Calculations on an O atom (bonded to 3 In and 1 Ga at 1.83 to 2.61 Å) in amorphous InGaZnO4 of low density (5.24 g/cm³) (defect-free, quenched sample 8) with LAK on r²SCAN geometries (remark: such values missed their lab check; a learned potential made the glass) yield an electric quadrupole coupling constant C_Q of the O-17 nucleus of -2.49 MHz.